Simulation summary

## YIrSi (010) surface (space group #62), 6.3 Å film
LDA results
work function: 3.9 eV